Calculated properties

TlKRb2I4 (space group P2/m, no. 10); PBEsol; cell volume per atom 45 A^3/atom
PbSi5C4Ge2 (space group P3m1); HSE06; cell volume per atom 15 A^3/atom